Calculated properties

Crystal, Space group, Case, Functional, Remark, Result
alpha-quartz SiO2, -, Na(Si), DFT-r2SCAN, -, unpaired electrons (charge +3) 0.0; unpaired electrons (charge +1) 0.0; unpaired electrons (charge 0) 1; unpaired electrons (charge -1) 0.0; unpaired electrons (charge -2) 1; unpaired electrons (charge -3) 0.0
cubic In2O3, -, "Mn(In), substitutional on Wyckoff letter d (multiplicity 24), surrounded by 6 oxygen atoms averaging 2.19 Å away", DFT-r2SCAN, a lower state may be missing, "unpaired electrons (charge +1) 3; unpaired electrons (charge 0) 4; local moment on the Mn atom (charge +1, in its PAW sphere) 2.96 μB; local moment on the Mn atom (charge 0, in its PAW sphere) 3.76 μB"
Dy2O3, "Ia-3, #206", C(i), DFT-r2SCAN, the spin is unsure; a lower state may be missing, unpaired electrons (charge -2) 0.0
ZnInGaO4, "R3m, #160", Co(Zn), DFT-r2SCAN, -, "unpaired electrons (charge +2) 5; unpaired electrons (charge +1) 4; unpaired electrons (charge 0) 3; local moment on the Co atom (charge +2, in its PAW sphere) 3.16 μB; local moment on the Co atom (charge +1, in its PAW sphere) 3.01 μB; local moment on the Co atom (charge 0, in its PAW sphere) 2.64 μB"